Hf(OEt)4 adsorbed on bare Cu(111), coverage 0.67 per nm², intact / rev-vdW-DF2 / d_min(Hf_ads-Cu_surf) 2.94 Å